Calculated properties

CoPt3 in Pm-3m; PBEsol+DMFT; largest long-lived d-shell local moment in the paramagnetic state: 1.755 μ_B; maximum instantaneous local moment of a d shell: 1.976 μ_B
Ca2MgRu2 in Immm; PBEsol+DMFT; largest long-lived d-shell local moment in the paramagnetic state: 0.070 μ_B; maximum instantaneous local moment of a d shell: 1.348 μ_B; m*/m_band: 1.133
VTi2SiC4 in P3m1; PBEsol+DMFT; largest long-lived d-shell local moment in the paramagnetic state: 0.144 μ_B; maximum instantaneous local moment of a d shell: 1.657 μ_B; m*/m_band: 1.115
Hf2TiC3 in I4/mmm, with the lattice vectors of Hf2ZrC3; PBEsol+DMFT; largest long-lived d-shell local moment in the paramagnetic state: 0.000 μ_B; maximum instantaneous local moment of a d shell: 1.471 μ_B; m*/m_band: 1.020
Ir2Ru in Immm; PBEsol+DMFT; largest long-lived d-shell local moment in the paramagnetic state: 0.082 μ_B; maximum instantaneous local moment of a d shell: 1.569 μ_B; m*/m_band: 1.075
MoSi2 in Cmcm; PBEsol+DMFT; largest long-lived d-shell local moment in the paramagnetic state: 0.075 μ_B; maximum instantaneous local moment of a d shell: 1.681 μ_B; m*/m_band: 1.056
Co2Fe3 in C2/m, (001) in-plane biaxial strain of +1.2%; PBEsol+DMFT; largest long-lived d-shell local moment in the paramagnetic state: 2.155 μ_B; maximum instantaneous local moment of a d shell: 2.550 μ_B
ZrRu2Si in Fm-3m, at 6 GPa; PBEsol+DMFT; largest long-lived d-shell local moment in the paramagnetic state: 0.000 μ_B; maximum instantaneous local moment of a d shell: 1.431 μ_B
TiTaMo4 in Cmmm; PBEsol+DMFT; largest long-lived d-shell local moment in the paramagnetic state: 0.093 μ_B; maximum instantaneous local moment of a d shell: 1.744 μ_B; m*/m_band: 1.088
YZnNiSn2 in I-4m2; PBEsol+DMFT; largest long-lived d-shell local moment in the paramagnetic state: 0.028 μ_B; maximum instantaneous local moment of a d shell: 0.929 μ_B; m*/m_band: 1.116
Mn2CoNi9 in P-3m1; PBEsol+DMFT; largest long-lived d-shell local moment in the paramagnetic state: 3.520 μ_B; maximum instantaneous local moment of a d shell: 3.682 μ_B
Pd6Ag3AuSn2 in Cm; PBEsol+DMFT; largest long-lived d-shell local moment in the paramagnetic state: 0.020 μ_B; maximum instantaneous local moment of a d shell: 0.648 μ_B; m*/m_band: 1.017
lithium niobate-type MgTiO3; PBEsol+DMFT; largest long-lived d-shell local moment in the paramagnetic state: 0.032 μ_B; maximum instantaneous local moment of a d shell: 1.173 μ_B
Cr2InB in P6_3/mmc; PBEsol+DMFT; largest long-lived d-shell local moment in the paramagnetic state: 0.664 μ_B; maximum instantaneous local moment of a d shell: 2.113 μ_B; m*/m_band: 1.622
MnRu3Ga2 in P-3m1; PBEsol+DMFT; largest long-lived d-shell local moment in the paramagnetic state: 3.004 μ_B; maximum instantaneous local moment of a d shell: 3.296 μ_B
TiCrSn2O8 in Immm; PBEsol+DMFT; largest long-lived d-shell local moment in the paramagnetic state: 2.003 μ_B; maximum instantaneous local moment of a d shell: 2.327 μ_B
Gd2MnFe2 in Immm; PBEsol+DMFT; largest long-lived d-shell local moment in the paramagnetic state: 0.784 μ_B; maximum instantaneous local moment of a d shell: 2.221 μ_B; m*/m_band: 1.800
MnPd2Pb in Fm-3m, (001) in-plane biaxial strain of +2.4%; PBEsol+DMFT; largest long-lived d-shell local moment in the paramagnetic state: 4.031 μ_B; maximum instantaneous local moment of a d shell: 4.102 μ_B
CaVNiSb2 in F222; PBEsol+DMFT; largest long-lived d-shell local moment in the paramagnetic state: 1.794 μ_B; maximum instantaneous local moment of a d shell: 2.577 μ_B
CaNi2Si in P63/mmc; PBEsol+DMFT; largest long-lived d-shell local moment in the paramagnetic state: 0.039 μ_B; maximum instantaneous local moment of a d shell: 0.932 μ_B; m*/m_band: 1.179
Cu2CoCrO4 in C2/m, (001) in-plane biaxial strain of -1.2%; PBEsol+DMFT; largest long-lived d-shell local moment in the paramagnetic state: 2.849 μ_B; maximum instantaneous local moment of a d shell: 3.012 μ_B
TiVCo2As2 in P-4m2; PBEsol+DMFT; largest long-lived d-shell local moment in the paramagnetic state: 0.913 μ_B; maximum instantaneous local moment of a d shell: 2.018 μ_B; m*/m_band: 1.584
IrRh3 in I4/mmm; PBEsol+DMFT; largest long-lived d-shell local moment in the paramagnetic state: 0.113 μ_B; maximum instantaneous local moment of a d shell: 1.311 μ_B; m*/m_band: 1.160
HfRu2Al in R-3m; PBEsol+DMFT; largest long-lived d-shell local moment in the paramagnetic state: 0.101 μ_B; maximum instantaneous local moment of a d shell: 1.428 μ_B; m*/m_band: 1.108
Mn3FeAl4 in P4/mmm, (110) in-plane biaxial strain of +1.5%; PBEsol+DMFT; largest long-lived d-shell local moment in the paramagnetic state: 2.181 μ_B; maximum instantaneous local moment of a d shell: 2.703 μ_B
FeAlGe in P4/nmm; PBEsol+DMFT; largest long-lived d-shell local moment in the paramagnetic state: 0.249 μ_B; maximum instantaneous local moment of a d shell: 1.658 μ_B; m*/m_band: 1.331
Co3N in P6_322, (11-20) in-plane biaxial strain of -0.75%; PBEsol+DMFT; largest long-lived d-shell local moment in the paramagnetic state: 0.501 μ_B; maximum instantaneous local moment of a d shell: 1.549 μ_B; m*/m_band: 2.019
Hf2V2CN2 in Imm2, with the lattice vectors of Hf2Nb2CN2; PBEsol+DMFT; largest long-lived d-shell local moment in the paramagnetic state: 0.981 μ_B; maximum instantaneous local moment of a d shell: 2.078 μ_B; m*/m_band: 1.879
TiCoIrSn in I-4m2; PBEsol+DMFT; largest long-lived d-shell local moment in the paramagnetic state: 0.324 μ_B; maximum instantaneous local moment of a d shell: 1.570 μ_B; m*/m_band: 1.387
Mo, -3% uniaxial deformation along [001]; PBEsol+DMFT; largest long-lived d-shell local moment in the paramagnetic state: 0.030 μ_B; maximum instantaneous local moment of a d shell: 1.745 μ_B; m*/m_band: 1.101
V2CuCS2 in P3m1; PBEsol+DMFT; largest long-lived d-shell local moment in the paramagnetic state: 0.242 μ_B; maximum instantaneous local moment of a d shell: 1.802 μ_B; m*/m_band: 1.227
Co4PtNi in P6/mmm, at a pressure of 6 GPa; PBEsol+DMFT; largest long-lived d-shell local moment in the paramagnetic state: 1.100 μ_B; maximum instantaneous local moment of a d shell: 1.714 μ_B; m*/m_band: 2.723